transition-state theory on HSE06-D3(BJ)//r2SCAN+rVV10 with a CCSD(T) cluster correction predicts that the etch step (*Si)SiF3 → *SiF + SiF2(g) (SiF2 leaving; once the site has reacted with 2 HF) on mono-H-terminated Si(111), one H per top-layer Si (1.15 nm² cell) (remark: r2SCAN+rVV10 missed its lab check on barriers) has a log10 of the rate constant of crossing the barrier in s⁻¹ (25 °C) of -29.5, a log10 of the rate constant of crossing the barrier in s⁻¹ (250 °C) of -11.0 and a log10 of the rate constant of crossing the barrier in s⁻¹ (600 °C) of -1.1.